Simulation summary

LDA run on antiparallel bilayer SnS2 sliding from AbC AcB to AbC BaC stacking, at +4% biaxial strain, sites lettered from the bottom, anions in capitals (remark: the same calculation in r2SCAN+rVV10 missed its lab check) finished: shear DW width (FK model) = 2.52 nm
HISS run on interstitial H near the interface of amorphous Al2O3 on β-Ga2O3(-201), 1.1 Å into the amorphous Al2O3 from interface 2, bonded to 1 O at charge +1, bonded to 1 Ga at charge -1 (remark: one site in one model; one charge is only metastable; the H stays a proton, with its electrons on the stack's own atoms; the same calculation in HSE06 missed its lab check) finished: defect transition energy (+1/0) measured upward from the top of the β-Ga2O3 valence band = 5.98 eV